Relaxed structures from a DFT study of an O vacancy near the interface of amorphous Al2O3 on monolayer WSe2

They can include metastable forms and reference structures, such as a clean host or a free molecule. Learned potentials proposed many of the starting structures, and made any amorphous part.

A periodic cell (Al64H8O99Se32W16, charge +2), relaxed in r2SCAN+rVV10:
219
Lattice="13.1978 0 0 0 11.4296 0 0 0 19.3007" pbc="T T T"
Se 4.354 1.052 1.517
Se 7.668 1.053 1.538
Se 2.697 3.895 1.532
Se 6.01 3.897 1.536
Se 4.361 6.737 1.498
Se 7.673 6.749 1.53
Se 1.043 6.759 1.547
Se 2.694 9.621 1.507
Se 6.013 9.618 1.5
Se 9.314 9.622 1.545
Se 12.59 9.635 1.55
Se 1.054 1.043 1.561
Se 10.945 1.046 1.587
Se 9.297 3.915 1.584
Se 12.589 3.934 1.608
Se 10.953 6.775 1.575
W 2.714 0.098 3.19
W 6.001 0.095 3.18
W 9.292 0.088 3.228
W 12.608 0.099 3.237
W 7.647 2.949 3.223
W 1.066 2.951 3.229
W 4.351 2.951 3.199
W 10.94 2.954 3.248
W 2.722 5.799 3.19
W 6.008 5.808 3.192
W 9.303 5.817 3.236
W 12.595 5.827 3.246
W 4.358 8.648 3.151
W 1.054 8.676 3.193
W 7.652 8.66 3.186
W 10.953 8.673 3.232
Se 1.084 6.768 4.847
Se 4.365 6.761 4.844
Se 2.733 9.608 4.821
Se 5.978 9.611 4.817
Se 1.079 1.044 4.882
Se 4.36 1.043 4.859
Se 7.631 1.036 4.88
Se 10.934 1.042 4.904
Se 2.717 3.907 4.882
Se 5.989 3.911 4.872
Se 9.284 3.901 4.901
Se 12.61 3.905 4.907
Se 7.636 6.772 4.873
Se 10.947 6.776 4.913
Se 9.279 9.605 4.879
Se 12.617 9.621 4.888
H 2.014 10.406 6.922
H 1.186 7.293 7.02
H 9.477 6.021 7.412
O 12.558 0.432 7.692
H 7.333 8.541 7.725
O 6.875 9.401 7.816
O 1.632 10.244 7.796
O 1.425 2.372 7.938
O 9.317 5.234 7.942
O 1.082 7.45 7.983
O 9.579 10.984 7.975
O 6.729 6.148 8.124
O 4.067 7.569 8.108
Al 10.895 0.799 8.218
O 11.342 2.597 8.344
O 6.866 3.419 8.319
O 11.946 8.918 8.346
O 4.267 1.942 8.405
O 11.922 5.662 8.379
Al 13.107 10.324 8.399
O 6.869 0.756 8.48
Al 13.067 2.035 8.489
O 4.188 4.842 8.499
Al 5.19 8.935 8.514
Al 7.879 10.755 8.491
O 4.313 10.421 8.632
Al 5.166 3.428 8.682
Al 12.612 7.194 8.702
Al 7.756 4.951 8.793
Al 10.698 4.468 8.879
Al 5.217 6.352 8.882
Al 5.123 0.52 9.045
Al 2.548 7.325 9.01
Al 2.596 2.036 9.119
Al 10.504 9.691 9.137
Al 7.79 2.267 9.258
Al 2.45 10.277 9.412
O 9.173 3.397 9.512
O 11.324 11.18 9.705
O 5.859 8.029 9.808
O 9.621 8.366 9.795
O 2.187 5.877 9.916
O 2.647 0.485 10.031
O 0.663 10.039 9.967
O 2.827 8.662 10.197
O 8.163 10.492 10.193
O 13.133 1.76 10.269
Al 3.498 4.659 10.251
O 13.074 7.336 10.441
O 2.391 3.2 10.463
O 5.06 3.496 10.484
O 7.494 4.898 10.617
O 10.448 5.385 10.603
O 4.829 5.974 10.651
O 5.07 0.613 10.778
O 7.617 1.692 10.857
Al 0.861 5.957 11.143
Al 8.386 8.929 11.135
Al 11.914 0.72 11.201
Al 10.587 7.206 11.237
Al 9.079 4.301 11.289
O 13.139 4.418 11.267
Al 13.068 9.208 11.351
Al 0.865 2.801 11.525
Al 5.625 7.594 11.485
Al 8.475 0.224 11.607
Al 5.898 4.689 11.611
Al 3.437 0.566 11.693
O 10.164 0.859 11.697
O 11.335 8.837 11.672
Al 6.053 1.64 11.851
O 8.944 7.38 11.868
Al 2.888 8.614 12.009
O 6.766 8.873 12.034
O 10.362 3.391 12.15
Al 11.61 4.657 12.187
O 12.585 10.795 12.239
O 3.508 10.308 12.403
O 1.867 6.183 12.516
O 1.191 8.806 12.514
O 8.98 10.023 12.489
O 1.809 0.977 12.564
O 6.338 6.292 12.629
O 11.501 6.415 12.63
O 4.274 7.748 12.646
O 12.465 1.791 12.69
O 6.473 3.249 12.672
O 6.988 0.301 12.756
O 4.278 1.8 12.831
O 4.395 4.739 13.034
O 1.711 3.427 13.087
O 8.639 5.043 13.079
Al 8.002 6.694 13.119
Al 10.711 9.94 13.086
Al 10.498 1.859 13.242
Al 0.258 0.456 13.5
Al 7.168 9.614 13.634
O 8.647 2.157 13.717
Al 2.522 5.088 13.73
O 12.127 4.246 13.838
Al 4.9 6.43 13.818
Al 2.672 1.916 13.931
Al 5.151 3.209 13.977
O 10.691 0.006 14.076
Al 7.98 3.762 14.072
Al 3.832 10.315 14.15
Al 11.663 7.006 14.28
O 7.774 7.954 14.332
Al 1.055 8.897 14.271
Al 7.558 0.933 14.363
Al 0.392 3.505 14.394
O 10.841 8.632 14.378
O 5.46 9.882 14.648
O 0.397 10.488 14.705
O 3.457 6.168 14.839
O 2.755 9.037 14.835
O 3.241 0.402 14.884
O 0.875 1.82 14.872
O 6.459 4.285 14.89
O 0.073 7.576 14.931
O 7.853 10.701 14.856
O 6.094 1.762 14.983
O 10.871 2.265 14.999
O 3.596 3.148 14.975
O 1.32 4.856 15.071
Al 11.11 4.001 15.32
O 10.929 5.867 15.447
O 5.729 6.91 15.475
O 9.165 4.085 15.741
Al 10.548 0.596 15.751
Al 7.437 7.579 16.078
Al 10.444 8.931 16.134
O 8.724 1.149 16.21
O 12.686 3.56 16.249
Al 4.276 6.382 16.36
Al 5.644 10.068 16.438
O 12.162 0.485 16.534
O 9.296 7.677 16.525
Al 0.098 10.522 16.541
Al 6.492 4.652 16.605
Al 9.511 5.906 16.645
O 9.832 10.473 16.64
Al 8.11 10.782 16.6
Al 3.112 0.452 16.661
Al 5.963 1.691 16.748
Al 0.224 1.812 16.68
Al 3.503 3.416 16.739
Al 0.771 4.757 16.735
Al 2.905 8.893 16.663
Al 0.06 7.751 16.767
Al 8.794 2.746 16.92
O 7.662 5.924 16.888
O 12.039 9.029 16.874
O 7.058 9.133 16.867
O 4.717 4.745 17.017
O 1.224 9.103 17.003
O 3.95 10.314 16.975
O 6.482 0.071 17.129
O 1.412 0.428 17.088
O 4.215 1.807 17.189
O 7.027 3.051 17.291
O 1.883 3.514 17.344
O 3.613 7.543 17.383
O 0.224 6.208 17.473
O 10.104 2.72 18.059
O 10.348 5.323 18.075
H 11.255 5.649 18.157
H 11.707 2.224 18.32
H 10.296 3.669 18.281
O 12.701 2.092 18.41
H 13.029 2.841 18.933

A periodic cell (Al64H8O99Se32W16, charge +2), relaxed in HSE06+D3(BJ):
219
Lattice="13.1978 0 0 0 11.4296 0 0 0 19.3007" pbc="T T T"
Se 4.328 6.721 1.539
Se 2.661 9.606 1.549
Se 5.979 9.601 1.542
Se 1.02 1.027 1.597
Se 4.322 1.036 1.557
Se 7.633 1.035 1.579
Se 10.913 1.03 1.621
Se 2.665 3.878 1.571
Se 5.978 3.879 1.574
Se 9.266 3.895 1.618
Se 12.558 3.911 1.641
Se 1.01 6.741 1.586
Se 7.638 6.732 1.568
Se 10.919 6.756 1.611
Se 9.281 9.606 1.583
Se 12.557 9.618 1.588
W 2.681 0.082 3.214
W 5.967 0.078 3.208
W 4.318 2.934 3.224
W 7.615 2.932 3.246
W 2.688 5.783 3.216
W 5.974 5.791 3.217
W 4.325 8.632 3.18
W 7.619 8.644 3.212
W 1.02 8.66 3.219
W 9.26 0.072 3.252
W 12.574 0.082 3.26
W 1.033 2.934 3.252
W 10.909 2.936 3.27
W 9.269 5.797 3.258
W 12.563 5.807 3.267
W 10.92 8.657 3.255
Se 2.698 9.595 4.832
Se 5.946 9.593 4.831
Se 1.047 1.028 4.89
Se 4.326 1.027 4.871
Se 7.599 1.02 4.889
Se 10.903 1.026 4.913
Se 2.684 3.891 4.893
Se 5.957 3.893 4.882
Se 9.252 3.883 4.909
Se 12.578 3.887 4.914
Se 4.331 6.744 4.856
Se 1.05 6.752 4.857
Se 7.603 6.755 4.882
Se 10.913 6.758 4.918
Se 9.247 9.588 4.888
Se 12.583 9.604 4.896
H 2.012 10.344 6.927
H 1.175 7.248 7.037
H 9.464 6.007 7.412
O 12.563 0.42 7.705
H 7.323 8.573 7.71
O 6.868 9.424 7.83
O 1.633 10.228 7.806
O 1.416 2.364 7.952
O 9.309 5.23 7.95
O 1.079 7.432 7.991
O 9.586 10.979 7.988
O 6.727 6.137 8.139
O 4.067 7.575 8.112
Al 10.905 0.788 8.228
O 6.862 3.416 8.332
O 4.268 1.952 8.408
O 11.338 2.576 8.357
O 11.909 5.668 8.389
O 11.952 8.917 8.359
Al 13.113 10.315 8.409
O 6.875 0.762 8.498
Al 13.063 2.024 8.503
O 4.186 4.851 8.498
Al 5.183 8.943 8.524
Al 7.886 10.765 8.507
O 4.317 10.431 8.641
Al 5.163 3.44 8.688
Al 12.611 7.191 8.717
Al 7.753 4.944 8.806
Al 10.686 4.481 8.893
Al 5.218 6.357 8.886
Al 5.122 0.531 9.05
Al 2.551 7.33 9.014
Al 2.597 2.045 9.12
Al 10.511 9.696 9.147
Al 7.785 2.277 9.279
Al 2.454 10.284 9.415
O 9.168 3.407 9.522
O 11.33 11.18 9.716
O 5.854 8.03 9.805
O 9.654 8.368 9.821
O 2.192 5.887 9.922
O 2.657 0.492 10.028
O 0.671 10.043 9.973
Al 3.501 4.669 10.246
O 2.833 8.672 10.194
O 8.19 10.488 10.198
O 13.135 1.766 10.28
O 2.39 3.212 10.456
O 5.048 3.511 10.48
O 13.071 7.332 10.45
O 7.492 4.893 10.623
O 10.45 5.389 10.612
O 4.832 5.978 10.648
O 5.075 0.623 10.78
O 7.626 1.679 10.864
Al 0.867 5.958 11.149
Al 8.412 8.931 11.145
Al 11.921 0.724 11.21
Al 9.081 4.316 11.297
O 13.142 4.422 11.272
Al 10.602 7.214 11.25
Al 13.077 9.219 11.357
Al 0.872 2.811 11.518
Al 5.631 7.595 11.477
Al 8.492 0.222 11.612
Al 5.893 4.688 11.607
Al 3.443 0.577 11.689
O 10.173 0.866 11.7
O 11.356 8.838 11.701
Al 6.067 1.625 11.859
O 8.958 7.381 11.874
Al 2.9 8.631 12.003
O 6.785 8.867 12.023
O 10.359 3.401 12.156
Al 11.613 4.657 12.189
O 12.601 10.804 12.235
O 3.513 10.32 12.394
O 1.875 6.169 12.513
O 1.204 8.806 12.506
O 8.996 10.026 12.49
O 1.817 0.986 12.554
O 6.336 6.296 12.616
O 11.504 6.411 12.636
O 4.281 7.756 12.63
O 12.465 1.793 12.693
O 6.474 3.241 12.656
O 7.001 0.29 12.753
O 4.285 1.799 12.826
O 4.406 4.737 13.02
O 1.718 3.423 13.078
O 8.627 5.048 13.069
Al 7.994 6.699 13.106
Al 10.718 9.94 13.093
Al 10.505 1.865 13.239
Al 0.27 0.466 13.489
Al 7.168 9.618 13.62
O 8.651 2.156 13.707
Al 2.53 5.081 13.721
O 12.13 4.239 13.834
Al 4.899 6.427 13.797
Al 2.678 1.923 13.915
Al 5.156 3.207 13.958
O 10.695 0.008 14.069
Al 7.981 3.758 14.052
Al 3.834 10.329 14.137
Al 11.662 7.013 14.277
O 7.773 7.96 14.314
Al 1.061 8.906 14.258
Al 7.569 0.933 14.357
Al 0.398 3.502 14.383
O 10.843 8.636 14.381
O 5.462 9.895 14.624
O 0.406 10.495 14.687
O 3.465 6.162 14.821
O 2.761 9.047 14.81
O 7.853 10.7 14.842
O 3.242 0.411 14.866
O 0.877 1.82 14.858
O 6.465 4.277 14.866
O 0.073 7.59 14.91
O 6.104 1.761 14.962
O 10.869 2.265 14.998
O 3.604 3.152 14.956
O 1.325 4.853 15.051
Al 11.117 4.001 15.31
O 10.934 5.865 15.438
O 5.736 6.905 15.444
Al 10.547 0.593 15.737
O 9.169 4.086 15.718
Al 7.439 7.584 16.053
Al 10.45 8.934 16.131
O 8.725 1.146 16.189
O 12.703 3.556 16.234
Al 4.29 6.386 16.335
Al 5.649 10.08 16.408
O 12.163 0.477 16.515
O 9.298 7.68 16.507
Al 0.106 10.525 16.514
Al 3.112 0.465 16.637
Al 6.502 4.654 16.572
Al 9.51 5.909 16.624
Al 2.916 8.903 16.633
O 9.83 10.473 16.63
Al 8.109 10.78 16.58
Al 5.971 1.696 16.722
Al 0.209 1.805 16.657
Al 3.519 3.427 16.717
Al 0.788 4.762 16.716
Al 0.07 7.757 16.742
O 7.054 9.137 16.841
Al 8.798 2.746 16.889
O 7.665 5.93 16.852
O 12.049 9.033 16.862
O 3.954 10.327 16.941
O 4.734 4.752 16.991
O 1.234 9.108 16.968
O 6.487 0.076 17.106
O 1.413 0.438 17.067
O 4.223 1.814 17.163
O 7.033 3.054 17.261
O 1.917 3.555 17.338
O 3.636 7.559 17.343
O 0.245 6.218 17.439
O 10.088 2.726 18.045
O 10.321 5.326 18.063
H 11.219 5.654 18.166
H 11.702 2.23 18.31
H 10.265 3.671 18.271
O 12.69 2.092 18.392
H 13.025 2.818 18.935

A periodic cell (Al64H8O99Se32W16, charge +2), relaxed in HSE06+D3(BJ):
219
Lattice="13.1978 0 0 0 11.4296 0 0 0 19.3007" pbc="T T T"
Se 4.112 1.068 1.539
Se 7.424 1.062 1.542
Se 2.453 3.918 1.548
Se 5.757 3.92 1.537
Se 4.116 6.769 1.52
Se 7.427 6.779 1.538
Se 2.46 9.645 1.542
Se 5.771 9.639 1.526
Se 0.824 1.056 1.589
Se 10.719 1.066 1.59
Se 9.056 3.934 1.577
Se 12.351 3.954 1.614
Se 0.804 6.786 1.567
Se 10.715 6.811 1.592
Se 9.075 9.649 1.56
Se 12.356 9.661 1.569
W 2.48 0.12 3.207
W 5.764 0.114 3.189
W 9.057 0.117 3.223
W 12.371 0.121 3.243
W 0.823 2.974 3.231
W 4.107 2.971 3.198
W 7.396 2.962 3.195
W 10.703 2.972 3.233
W 2.48 5.823 3.194
W 5.765 5.83 3.186
W 9.056 5.837 3.218
W 12.358 5.845 3.242
W 0.814 8.7 3.205
W 4.125 8.674 3.172
W 7.412 8.687 3.192
W 10.714 8.71 3.234
Se 5.753 3.927 4.844
Se 9.022 3.907 4.846
Se 0.841 6.788 4.838
Se 4.126 6.779 4.834
Se 7.397 6.79 4.849
Se 2.493 9.631 4.824
Se 5.753 9.636 4.832
Se 0.841 1.071 4.875
Se 4.128 1.069 4.854
Se 7.394 1.067 4.859
Se 10.7 1.071 4.889
Se 2.477 3.929 4.869
Se 12.363 3.924 4.887
Se 10.705 6.804 4.873
Se 9.039 9.64 4.866
Se 12.378 9.649 4.882
H 9.92 5.867 6.869
H 1.133 7.312 6.993
H 1.949 10.361 6.983
O 9.614 5.229 7.523
O 12.505 0.495 7.712
H 7.414 8.301 7.939
O 1.578 10.285 7.868
O 1.409 2.374 7.974
O 1.105 7.504 7.951
O 6.946 9.152 7.978
O 9.574 10.995 7.976
Al 8.027 4.798 8.13
O 4.161 7.305 8.138
O 7.016 3.319 8.2
O 6.871 6.038 8.166
O 6.534 0.34 8.314
Al 10.841 0.853 8.261
O 12.024 5.738 8.35
O 11.948 8.988 8.335
O 4.214 1.727 8.386
O 11.317 2.647 8.437
O 4.331 4.522 8.445
Al 13.041 2.067 8.51
Al 13.066 10.41 8.481
Al 7.836 10.727 8.503
Al 5.309 3.08 8.566
Al 5.241 8.712 8.58
Al 12.627 7.298 8.698
O 4.209 10.1 8.737
Al 10.78 4.6 8.841
Al 5.334 6.092 8.948
Al 2.58 7.235 8.922
Al 4.994 0.249 9.056
Al 2.579 1.878 9.099
Al 10.474 9.755 9.12
O 9.152 3.884 9.422
Al 2.428 10.111 9.483
O 2.096 5.762 9.732
O 11.354 11.205 9.725
Al 7.567 3.073 9.921
O 5.805 7.731 9.904
O 9.839 8.35 9.895
O 2.67 0.354 10.035
Al 3.359 4.563 9.972
O 0.653 10.005 10.014
O 2.724 8.436 10.231
O 8.382 10.431 10.167
O 13.192 1.762 10.276
O 5.662 3.007 10.37
O 2.517 3.084 10.438
O 13.018 7.323 10.459
O 4.75 5.52 10.603
O 10.632 5.519 10.622
O 7.764 1.59 10.733
O 5.074 0.394 10.798
O 7.498 4.613 10.901
Al 0.875 5.967 11.061
Al 11.975 0.755 11.222
Al 8.593 8.923 11.182
O 0.058 4.416 11.304
Al 10.797 7.277 11.28
Al 9.227 4.616 11.353
Al 8.605 0.229 11.545
Al 13.113 9.294 11.451
Al 0.945 2.728 11.567
Al 5.758 7.715 11.611
Al 3.466 0.437 11.701
O 10.254 0.921 11.736
Al 6.092 1.563 11.662
Al 5.846 4.546 11.668
O 11.432 8.89 11.84
O 9.081 7.346 11.904
Al 2.772 8.151 12.047
O 6.924 8.933 12.005
O 10.403 3.496 12.122
Al 11.727 4.687 12.215
O 2.069 6.318 12.337
O 12.693 10.883 12.257
O 3.459 10.202 12.391
O 1.833 1.039 12.523
O 9.086 10.051 12.53
O 6.42 6.314 12.585
O 1.177 8.76 12.58
O 7.082 0.289 12.674
O 12.544 1.869 12.684
O 6.516 3.113 12.714
O 11.65 6.44 12.69
O 4.364 7.684 12.659
O 4.312 1.76 12.785
O 4.515 4.663 13.044
O 1.805 3.485 13.057
O 8.721 5.108 13.178
Al 8.074 6.742 13.154
Al 10.775 9.959 13.195
Al 10.57 1.94 13.253
Al 0.302 0.517 13.528
Al 7.279 9.692 13.62
Al 2.611 5.107 13.66
O 8.722 2.185 13.755
Al 5.034 6.36 13.816
Al 2.741 1.901 13.894
Al 7.901 3.728 13.868
O 12.188 4.25 13.852
Al 5.194 3.085 13.985
O 10.814 0.048 14.106
Al 3.879 10.26 14.085
Al 7.566 0.965 14.254
Al 11.767 7.048 14.335
O 7.841 8.022 14.326
Al 1.117 8.967 14.318
Al 0.471 3.539 14.385
O 10.922 8.653 14.455
O 5.544 9.918 14.581
O 0.468 10.548 14.729
O 3.295 0.371 14.83
O 0.956 1.854 14.843
O 3.559 6.137 14.782
O 2.823 9.014 14.846
O 7.925 10.799 14.849
O 6.526 4.262 14.854
O 6.146 1.739 14.984
O 10.958 2.306 15.001
O 3.655 3.102 14.959
O 1.384 4.937 14.986
O 0.165 7.635 14.977
Al 11.192 4.043 15.357
O 5.827 6.882 15.436
O 11.077 5.915 15.507
Al 10.637 0.639 15.775
O 9.389 4.154 15.93
Al 7.545 7.605 16.079
O 12.813 3.602 16.221
Al 10.541 8.932 16.203
O 8.895 1.184 16.339
Al 4.366 6.378 16.317
Al 5.751 10.119 16.368
O 9.38 7.68 16.545
Al 3.208 0.466 16.605
O 12.256 0.537 16.558
Al 6.601 4.666 16.558
O 9.919 10.478 16.629
Al 0.191 10.579 16.564
Al 8.217 10.859 16.592
Al 0.317 1.865 16.681
Al 3.608 3.418 16.711
Al 0.888 4.821 16.679
Al 9.621 5.901 16.691
Al 3.004 8.915 16.659
Al 6.074 1.716 16.756
Al 0.172 7.803 16.8
O 7.142 9.17 16.818
O 7.74 5.95 16.868
O 12.141 9.067 16.934
O 4.057 10.333 16.93
Al 8.936 2.794 16.996
O 4.816 4.745 16.966
O 1.329 9.167 17.017
O 6.581 0.098 17.12
O 1.515 0.49 17.072
O 4.315 1.814 17.163
O 7.131 3.078 17.27
O 1.993 3.579 17.284
O 3.696 7.537 17.329
O 0.391 6.256 17.466
O 10.208 2.797 18.189
O 10.434 5.426 18.176
H 11.785 2.326 18.332
H 11.33 5.761 18.263
O 12.783 2.188 18.398
H 10.383 3.75 18.379
H 13.125 2.922 18.921

A periodic cell (Al64H8O99Se32W16, charge +1, net moment 1 μB), relaxed in HSE06+D3(BJ):
219
Lattice="13.1978 0 0 0 11.4296 0 0 0 19.3007" pbc="T T T"
Se 4.183 6.743 1.546
Se 5.834 9.624 1.545
Se 0.884 1.042 1.612
Se 4.176 1.056 1.566
Se 7.489 1.059 1.577
Se 10.776 1.053 1.615
Se 2.521 3.898 1.579
Se 5.832 3.9 1.578
Se 9.121 3.919 1.617
Se 12.417 3.932 1.641
Se 0.866 6.763 1.592
Se 7.494 6.753 1.569
Se 10.777 6.78 1.616
Se 2.52 9.626 1.556
Se 9.139 9.627 1.581
Se 12.416 9.639 1.59
W 2.542 0.096 3.228
W 5.827 0.1 3.212
W 9.12 0.096 3.246
W 4.175 2.955 3.232
W 7.472 2.954 3.246
W 2.543 5.804 3.221
W 5.831 5.811 3.22
W 0.878 8.682 3.225
W 4.182 8.655 3.187
W 7.475 8.666 3.211
W 12.429 0.101 3.262
W 0.89 2.956 3.26
W 10.766 2.957 3.267
W 9.125 5.82 3.259
W 12.418 5.827 3.271
W 10.778 8.68 3.255
Se 2.556 9.607 4.849
Se 5.809 9.616 4.84
Se 0.899 1.045 4.896
Se 4.188 1.047 4.879
Se 7.462 1.044 4.889
Se 10.758 1.05 4.911
Se 2.541 3.913 4.9
Se 5.818 3.914 4.887
Se 9.109 3.904 4.91
Se 12.43 3.908 4.917
Se 0.904 6.773 4.864
Se 4.188 6.765 4.859
Se 7.461 6.778 4.884
Se 10.768 6.782 4.92
Se 9.102 9.613 4.882
Se 12.437 9.626 4.901
H 1.226 7.324 7.038
H 1.804 10.697 6.968
H 9.518 6.068 7.397
O 12.399 0.532 7.712
H 7.312 8.412 7.793
O 6.875 9.28 7.839
O 1.496 10.391 7.824
O 9.389 5.286 7.932
O 9.61 10.74 7.929
O 1.413 2.331 7.958
O 1.153 7.485 7.995
O 4.113 7.465 8.12
O 6.795 6.066 8.175
Al 10.703 0.881 8.281
O 7 3.329 8.313
O 6.826 0.593 8.394
O 4.306 1.901 8.399
O 11.396 2.773 8.408
O 11.981 5.756 8.392
O 11.994 8.939 8.367
Al 13.028 2.069 8.496
Al 5.183 8.871 8.525
Al 12.983 10.473 8.529
Al 7.904 10.668 8.463
O 4.303 4.713 8.557
O 4.279 10.347 8.598
Al 5.313 3.311 8.733
Al 12.681 7.267 8.728
Al 7.864 4.881 8.83
Al 10.782 4.538 8.874
Al 5.282 6.27 8.912
Al 5.136 0.435 8.988
Al 2.596 7.294 9.022
Al 2.627 2.008 9.093
Al 8.096 2.175 9.094
Al 10.503 9.644 9.092
Al 2.413 10.273 9.382
O 9.222 3.568 9.544
O 11.35 11.133 9.706
O 5.84 7.967 9.83
O 2.238 5.833 9.896
O 9.722 8.316 9.862
O 2.671 0.465 10.016
O 0.67 10.051 10.006
Al 3.538 4.611 10.239
O 2.84 8.659 10.173
O 8.235 10.436 10.176
O 13.156 1.728 10.27
O 2.462 3.16 10.459
O 5.243 3.342 10.542
O 13.164 7.348 10.465
O 10.544 5.421 10.645
O 5.09 0.585 10.722
O 7.698 1.686 10.704
O 7.541 4.948 10.661
O 4.868 5.87 10.668
Al 0.915 5.932 11.138
Al 11.941 0.701 11.205
Al 8.484 8.916 11.16
Al 9.147 4.35 11.272
O 13.193 4.394 11.266
Al 10.659 7.21 11.271
Al 13.116 9.193 11.377
Al 8.505 0.236 11.523
Al 0.898 2.76 11.522
Al 5.691 7.591 11.507
Al 6.09 1.761 11.613
Al 5.972 4.685 11.609
Al 3.49 0.567 11.658
O 10.196 0.864 11.692
O 11.403 8.821 11.735
O 9.026 7.382 11.928
Al 2.946 8.636 11.981
O 6.845 8.854 12.03
O 10.384 3.403 12.168
Al 11.659 4.651 12.185
O 12.62 10.791 12.253
O 3.562 10.314 12.383
O 1.841 0.973 12.538
O 1.936 6.137 12.495
O 1.261 8.803 12.516
O 9.019 10.037 12.508
O 7 0.374 12.6
O 6.385 6.298 12.638
O 11.594 6.407 12.648
O 4.315 7.737 12.617
O 12.506 1.788 12.676
O 6.564 3.24 12.667
O 4.294 1.827 12.787
O 4.467 4.712 13.021
O 1.753 3.408 13.073
O 8.682 5.047 13.108
Al 8.05 6.69 13.135
Al 10.768 9.944 13.099
Al 10.537 1.856 13.247
Al 0.296 0.459 13.488
Al 7.277 9.592 13.623
Al 2.575 5.059 13.718
O 8.684 2.142 13.78
O 12.171 4.227 13.832
Al 4.944 6.409 13.8
Al 2.711 1.916 13.887
Al 5.173 3.174 13.931
Al 7.939 3.724 13.954
O 10.756 0.018 14.066
Al 3.896 10.33 14.12
Al 7.472 0.946 14.184
Al 11.743 7.008 14.282
O 7.842 7.967 14.334
Al 1.128 8.911 14.263
Al 0.436 3.494 14.381
O 10.911 8.626 14.381
O 5.526 9.901 14.602
O 0.459 10.492 14.692
O 3.291 0.411 14.846
O 3.515 6.142 14.823
O 2.828 9.05 14.811
O 7.871 10.798 14.8
O 0.906 1.807 14.851
O 6.099 1.762 14.941
O 3.629 3.148 14.944
O 6.505 4.263 14.866
O 0.152 7.591 14.917
O 10.93 2.262 14.998
O 1.365 4.848 15.041
Al 11.164 4.003 15.319
O 5.791 6.904 15.435
O 11.035 5.88 15.464
Al 10.592 0.588 15.744
O 9.313 4.117 15.847
Al 7.509 7.583 16.074
Al 10.514 8.893 16.125
O 12.763 3.552 16.236
Al 4.352 6.383 16.332
O 8.892 1.141 16.38
Al 5.719 10.098 16.383
O 12.207 0.46 16.529
O 9.356 7.653 16.511
Al 0.158 10.517 16.516
Al 8.185 10.845 16.547
Al 3.167 0.474 16.618
Al 6.57 4.648 16.567
Al 9.587 5.883 16.648
Al 2.984 8.912 16.629
O 9.879 10.424 16.558
Al 6.033 1.711 16.71
Al 0.235 1.794 16.65
Al 3.577 3.434 16.705
Al 0.846 4.762 16.711
Al 0.141 7.754 16.744
O 7.126 9.161 16.809
O 7.713 5.93 16.869
O 12.111 9.017 16.87
O 4.02 10.338 16.927
Al 8.907 2.765 16.974
O 4.798 4.749 16.986
O 1.3 9.113 16.973
O 6.545 0.095 17.083
O 1.467 0.447 17.061
O 4.281 1.821 17.15
O 7.104 3.053 17.256
O 1.991 3.587 17.349
O 3.7 7.563 17.335
O 0.324 6.22 17.447
O 10.407 5.414 18.128
O 10.178 2.817 18.162
H 11.311 5.734 18.19
H 11.736 2.304 18.324
H 10.352 3.772 18.345
O 12.727 2.113 18.389
H 13.107 2.823 18.919
